Calculated properties

## PbF2(111) in the β phase, ligand transfer F* + SiCl2(CH3)2 → Cl* + SiFCl(CH3)2, which hands Cl to a top Pb atom (originally bonded to 7 F), 1.35 nm² cell
RPBE//r2SCAN+rVV10 results
remark: not checked against measurements
pre-reaction adsorption energy, negative for a bound state: 0.57 eV

## partially F-substituted Ge(111):H (one H per top Ge atom, 0.8 H nm⁻² exchanged for F), 1.25 nm² cell
r2SCAN+rVV10 results
remark: from a provisional projection
average back-bond ICOHP to Ge before surface modification (bonds that stay intact, surface Ge that receives 1 added F): -5.29 eV
back-bond strength as mean ICOHP after modification, intact Ge–Ge bonds of surface Ge bonded to 1 added F: -5.39 eV

## non-crystalline In–Ga–Zn oxide with [In]:[Ga]:[Zn] = 1:1:4, O atom (of a hydroxyl; neighbours Zn at 2.03 Å (which has 4 O), Zn at 2.12 Å (5 O), In at 2.14 Å (5 O); H at 0.995 Å; 1.0 Å from the defect) at interstitial H (charge +1; as a hydroxyl; nearest metals Zn at 2.4 Å, Zn at 2.4 Å, Zn at 2.4 Å, Zn at 2.6 Å and In at 2.7 Å), 1 eV broadening, energy scale calibrated to ZnO's measured peak
LAK with a full core hole on r2SCAN geometries results
remark: such values missed their lab check; a learned potential made the glass; includes a lasting rearrangement of the glass
X-ray absorption onset E_onset at the O K edge (0.25 Mb criterion): 533.33 eV
spectral centroid Ec of the oxygen K-edge absorption in the range 528 to 548 eV: 539.86 eV
photon energy of the 1st of 3 absorption maxima at the oxygen K edge: 536.9 eV
energy of the 2nd of 3 peaks in the O K-edge XANES: 540.8 eV
hν at O K-edge XAS peak 3 of 3: 545.7 eV

## diamond cubic silicon (Fd-3m, no. 227), substitutional Se dopant neighboring a substitutional Pt dopant, charge +1, spin 1/2, about C1 symmetry, nucleus: Si with 1 Pt at 2.32 Å and 3 Si at 2.33 to 2.41 Å, 2.32 Å from the atom with the most spin
DD-PBE0 on HSE06 geometries results
remark: sensitive to the k-mesh; rough, as it's sensitive to the k-mesh; the isotropic part lacks core polarization
²⁹Si Fermi contact term: -41.8 MHz
b(²⁹Si) (A∥ = a + 2b): -9.23 MHz

## an O vacancy near the interface of SiO2 on Si(001) (model 3), 2.0 Å into the amorphous SiO2 from interface 1, total charge +1, reaction: among the atoms of Si-H-Si, a step that breaks Si-H and forms Si-Si and O-H
HISS results
remark: one path at one site in one model; a more direct path may be much lower; not checked against measurements
forward barrier height: 3.00 eV

## AlP:Si (F-43m, [Si] = 1.5×10²¹ cm⁻³, 6.25% of the Al sublattice), periodic array of neutral dopants, at the undoped r2SCAN lattice, no spin-orbit coupling
HSE06 on r2SCAN geometries results
remark: this method missed its lab check
calculated ΔEg (undoped host, same electron density, jellium background): -0.074 eV
m*_opt (undoped host + jellium, same electron concentration): 0.433 m_e
unscreened Drude plasma energy with the dopants replaced by jellium at the same free-electron density: 2.20 eV

## wurtzite gallium(III) nitride, Zn atom occupying a Ga lattice site neighboring a Li atom occupying a Ga lattice site, charge -1, spin 1, about Cs symmetry, nucleus: Ga with 4 N at 1.92 to 1.96 Å, 4.78 Å from the atom with the most spin, mean of 2 alike
PBEsol on HSE06 geometries results
CQ(⁶⁹Ga): 9.89 MHz
∫(ρ↑ − ρ↓) dV over the atom's Voronoi cell: 0.000 electrons

## TiN(111) slab capped by a complete layer of NH in place of the next N plane, intact adsorbed AlCl3, coverage 1.08 per nm²
r2SCAN on r2SCAN+rVV10 geometries results
remark: an idealized termination; a bond of the surface opens
WF after adsorption: 4.92 eV

## bare Ta(110), Cl atom (in BCl2; bonded to B, and to 3 Ta of the surface) of the adsorbed product of the step BCl3 → BCl2* + Cl*, coverage 0.81 per nm²
r2SCAN+rVV10 results
remark: the product may have lower forms
r(Cl-B): 2.01 angstrom
d_min(Cl_ads–Ta_surf): 2.51 angstrom
max. Cl-Ta bond length (adsorbate-substrate): 2.78 angstrom
z coordinate relative to the highest non-hydrogen atom of the slab without adsorbate: 2.0 angstrom

## (100)-oriented orthorhombic HfO2 on amorphous Al2O3, O atom (bonded to 3 Al at 1.77 to 1.78 Å; 3.8 Å into the amorphous Al2O3 from the interface) in a stack
PBEsol ΔSCF on HSE06 geometries results
remark: atoms' shifts narrowly missed their lab check; one small model of the interface
O 1s BE shift (reference: mean peak position inside the amorphous Al2O3 film): 0.53 eV
O 1s binding energy shift without final-state screening, measured from the average line inside the amorphous Al2O3: 0.38 eV
O 1s final-state shift vs. the mean BE inside the a-Al2O3 layer: 0.15 eV

## reaction Ni(iPr-dad)2(g) + 19 O2(g) → Ni(s) + 12 CO2(g) + 4 HCN(g) + 14 H2O(g), iPr-dad: 1,4-diisopropyl-1,4-diazabutadiene
optB88-vdW//rev-vdW-DF2 results
remark: this method missed its lab check, putting depositions too far uphill
reaction energy without zero-point or thermal corrections: -71.19 eV
free energy change of the reaction at 200 °C, 1 bar of each gas: -78.46 eV
free energy change of the reaction at 300 °C, 1 bar of each gas: -79.95 eV
free energy change of the reaction at 400 °C, 1 bar of each gas: -81.44 eV

## vacancy-compensated Ba-doped Hf0.75Zr0.25O2 in the antipolar Pbca structure, 3.12% Ba on cation sites, 1.56% V_O on O sites, stress-free, one quasi-random Hf23Zr8BaO63 cell
DFT-LDA results
remark: not checked against measurements
energy difference from the polar Pca2_1 phase, E − E(Pca2_1): -18.3 meV per formula unit

## Ag (elemental silver) (Fm-3m, no. 225), substitutional W dopant
PBEsol on r2SCAN geometries results
magnetic moment on the W atom: 0.71 Bohr magnetons

## InP (110) surface, bare before adsorption, with 16.3 × 10¹⁴ O atoms/cm² adsorbed, 1.47 nm² cell
r2SCAN+rVV10 results
remark: a rebuilt layer, which a real surface needn't reach
avg. Bader partial charge prior to modification, surface In binding 1 added O: 0.93 e
mean net atomic charge (Bader) after modification, surface In with 1 added O neighbours: 1.15 e
average initial length of the In–P back bonds left unbroken by the modification, for surface In atoms that bond to 1 added O: 2.563 angstrom
mean d(In–P) of intact back bonds, post-modification, surface In with 1 added O: 2.540 angstrom

## adsorbed F on the stepped (211) face of Rh, 1.4 F atoms/nm², most stable site
rev-vdW-DF2 results
lowest of the three vibrational frequencies of F (host atoms fixed): 61 cm^-1
F vib. freq. (fixed host, 2nd highest of 3 modes): 200 cm^-1
wavenumber ν̃ of the highest of three localised fluorine vibrations in a static lattice: 378 cm^-1

## amorphous InGaZnO4 with 6.9 OH per nm², surface Ga atom (bonded to 4 O, and to O of the adsorbate; 2.3 Å below the adsorbate-free surface's top heavy atom) beside the adsorbed product of the step O-GaEt2* + H2O → O-GaEt(OH)* + C2H6 (earlier: GaEt3 binds at O-H and loses Et as C2H6), coverage 0.86 per nm²
r2SCAN on r2SCAN+rVV10 geometries results
remark: one small patch, and a learned potential made the glass; the surface is metastable, as it has a lower form; the product may have lower forms
atoms-in-molecules (AIM) charge on Ga in the ground state: 1.94 e
Ga Bader charge (core-hole state, incl. hole charge): 2.32 e

## amorphous In-Ga-Zn oxide (In:Ga:Zn = 4:1:1), O atom (bonded to 4 In; 3.60 Å from the defect) at an O vacancy (charge 0; the missing O was bonded to 4 In; nearest metals In at 1.9 Å, In at 2.2 Å, In at 2.3 Å, In at 2.7 Å and In at 3.9 Å)
r²SCAN results
remark: such values missed their lab check; a learned potential made the glass
nuclear quadrupole coupling constant C_Q of ¹⁷O: -3.11 MHz
quadrupolar asymmetry parameter ηQ: 0.69

## hafnon (hafnium orthosilicate), Ti atom occupying a Hf lattice site, charge +1, spin 1/2, about C1 symmetry, nucleus: O with 1 Si at 1.67 Å and 1 Hf at 2.13 Å, with the most spin
HSE results
site-projected net spin of p character (PAW sphere): 0.556 electrons

## the gas-phase oxidative addition Ru(cymene) + HBr → RuH(cymene)Br, cymene: p-cymene
PBE0-D3(BJ)//ωB97X-D3(BJ) (ωB97X-V for some structures) results
remark: the same calculation in ωB97M-V missed its lab check on transition metals' reaction enthalpies
ΔH_rxn at 298 K: -263.6 kJ mol⁻¹

## single Nb atom on freestanding graphene with an alternating N/O-substituted divacancy of 4 rim atoms
r2SCAN+rVV10 results
remark: not checked against measurements; a trap on the path costs more to leave; leaving the opening costs more
energy barrier for passing through the monolayer from the landing site: 0.78 eV

## cubic indium(III) oxide, Ag atom occupying an In lattice site, in its lowest form at each charge
HSE results
remark: the supercell may bias an open shell's anisotropy; not checked against measurements
shift of the defect formation energy on -1.5% hydrostatic volume change, q = +1, Fermi level pinned at the valence band maximum: -36 meV
shift of the defect formation energy on +1.5% hydrostatic volume change, q = +1, Fermi level pinned at the valence band maximum: 33 meV
change in defect formation energy at -2% biaxial strain in the (001) plane, most favorable orientation, charge state +1, Fermi level at the VBM: -55 meV
change in defect formation energy at +2% biaxial strain in the (001) plane, most favorable orientation, charge state +1, Fermi level at the VBM: 5 meV
strain-induced shift in formation energy for the lowest-energy defect orientation, uniaxial stress along [110], -1% strain, q = +1, EF = E_VBM: -39 meV
strain-induced shift in formation energy for the lowest-energy defect orientation, uniaxial stress along [110], +1% strain, q = +1, EF = E_VBM: -14 meV

## alpha-quartz silicon dioxide (P3_221, no. 154), Sn atom occupying a Si lattice site neighboring a Ge atom occupying a Si lattice site, net spin 0 μB at charge 0 and 1 μB at charge -1
HSE results
remark: the same atoms are lower as another defect; such values missed their lab check
E_rel (q = 0, from the q = -1 geometry): 2.04 eV
E_rel (q = -1, from the q = 0 geometry): 1.50 eV

## fluorinated monoclinic HfO2(-111) with 18.3 × 10¹⁴ F atoms/cm², one impact of a neutral 75 eV Ar atom, incident along the normal, aimed at a point 0.1 Å from the middle of the widest gap between the top atoms, on a line that passes 1.73 Å from F 1.0 Å above the top and 1.85 Å from F 0.3 Å above the top, slab at 0 K
r2SCAN molecular dynamics results
remark: not checked against measurements; one trajectory, not a mean
kinetic energy Ek of Ar after scattering from the surface: 18.15 eV
final-to-initial energy ratio of scattered Ar: 24.2 %
exit angle of the scattered Ar from the surface normal: 25 °
deflection angle of the reflected Ar from its incoming direction: 155 °
energy along the normal that the F ejected from the front lacks to escape: 0.26 eV
lateral kinetic energy of the F ejected from the front (as it comes clear): 0.51 eV

## amorphous Ga-Zn oxide (Ga:Zn = 2:1), Ga atom (bonded to 4 O at 1.82 to 1.91 Å), defect-free, quenched sample 5
r2SCAN with semicore states results
remark: such values missed their lab check; a learned potential made the glass
⁷¹Ga quadrupolar coupling constant C_Q: 23.8 MHz